Simulation summary

C₄OS₅ (#7), under an applied pressure of 2 GPa / r2SCAN+D4 / directionally averaged hole effective mass (harmonic mean): 1.563 m_e
dibarium trisilicate (#4), (001)-plane biaxial strain: -0.75% / r²SCAN (remark: doubtful) / directionally averaged hole effective mass (harmonic mean): 5.320 m_e